Computed values

- Cu [Fm-3m], Co-Mn pair (Co on Cu's site and Mn on Cu's site), 108-site supercell, 2.56 Å apart, on lattice sites 2.53 Å apart, sharing 4 host neighbours, parallel moments: r²SCAN (remark: a lower filling of the d orbitals may be missing) atomic magnetic moment of cobalt 1.87 μ_B, atomic magnetic moment of manganese 3.88 μ_B